{"compound": "rhombohedral ScHfN2", "space_group": "R-3m, no. 166", "system": "Bi in dilute solid solution", "method": "DFT-r2SCAN", "heat of solution of Bi [eV]": 5.34, "heat of solution of Bi at saturation [eV]": 5.34, "change of volume by one atom of Bi [Å³]": 9.6}